Simulation summary

Bi₂S₄Sn in No. 166; rev-vdW-DF2; magnetic moment per atom: 0.00 μB/atom
Zr2AlGe in P21/m; r²SCAN; magnetic moment per atom: 0.00 μB/atom